Computed values

r²SCAN+rVV10 gives K<sub>2</sub>H<sub>7</sub>F<sub>9</sub> (1-11) in #1 a surface energy of 0.2 J m-2.